DFT results

Q: What does r2SCAN+D3(BJ) give for As on the Se site (site 3 of 3) in CdMg2Se3 (space group Cc) (dopant: As, 5.56%)?
A: The calculated widest band gap in the vicinity of the Fermi level is 1.395 eV and the calculated HOMO-LUMO gap is 0.438 eV.

Task: estimate the PBEsol result for a (010)-oriented C2V3 surface (space group Cmcm) (film thickness 9.3 Å).
Answer: specific surface energy 4.12 J/m²

Task: estimate the r2SCAN result for a (110)-oriented SbTh surface (space group Pm-3m) (film thickness 10.8 Å).
Answer: specific surface energy 0.76 J/m²

Task: estimate the LDA result for a (0001) film of Y3Co2 (about 12 Å thick, with Er for the outermost Y).
Answer: net spin moment 0.50 μB per atom